compound; case; method; nearest-neighbour W–Cu spacing (minimum) [angstrom]; net Bader charge of the W solute atom [e]; expansion normal to the boundary relative to the clean boundary [angstrom]
W at the Σ11 (332)[1-10] symmetric tilt grain boundary in fcc Cu; substituted for Cu, areal solute concentration 0.83 atoms/nm²; r2SCAN; 2.54; 0.59; 0.02